Rb2SiS3 in C2/m, K substituting for Rb (5-fold site), 1 in 12 by r²SCAN → substitution energy 0.08 eV
LaSn in Cmcm by r²SCAN+SOC → calculated energy gap 0.00 eV